Calculated properties

glassy Zn<sub>2</sub>SiO<sub>4</sub>, reaction Zn-O + H2O → Zn-OH + H-O of one molecule with one Zn-O bond, at one 2.09 Å bond picked for a low product, with the attacked Zn bonded to 4 O, and the leaving O to 1 Si and 2 Zn at angles of 97° and 137° to the bond, with the molecule beside it, before it reacts by r2SCAN+rVV10 (remark: a learned potential made the glass) → d(Zn–O) between the attacked and leaving atoms 2.21 Å, r(Zn_attacked–O_molecule) 2.03 Å, O(molecule)–H(transferred) distance 0.98 Å, d(O_leaving–H_transferred) 2.60 Å
glassy InGaZnO<sub>4</sub>, reaction Zn-O + HF → Zn-F + H-O of one molecule with one Zn-O bond, at one 1.99 Å bond picked as typical, with the attacked Zn bonded to 4 O, and the leaving O to 3 Zn and 1 In at angles of 107°, 108° and 126° to the bond, in the product by r2SCAN+rVV10 (remark: a learned potential made the glass; other bonds change too; the molecule falls apart with no barrier) → d(Zn–O) between the attacked and leaving atoms 2.80 Å, r(Zn_attacked–F_molecule) 2.11 Å, F(molecule)–H(transferred) distance 1.58 Å, d(O_leaving–H_transferred) 0.98 Å